| Formula | System | Method | Remark | Transition-state energy (relative to the separated reactants) [eV] | Activation barrier (from the adsorbed state) [eV] | Shift of the transition-state energy by the inhibitor (inhibited less uninhibited surface, each at its best site) [eV] | Reaction energy (from the separated reactants to the adsorbed products) [eV] |
|---|---|---|---|---|---|---|---|
| bare W(110) | reaction Hf(NMe2)4 → C8H23HfN4* + H* (by C-H scission; Hf(NMe2)4 = tetrakis(dimethylamido)hafnium) at a full inhibitor layer of 2,2,6,6-tetramethyl-3,5-heptanedione (enol) (bound by Hthd → C11H19O2* + ½ H2; 1.3 per nm²), less one molecule per cell,, 1.48 nm² cell | optB88-vdW//r2SCAN+rVV10 | not checked against measurements | -2.35 | 0.44 | 0.57 | -3.29 |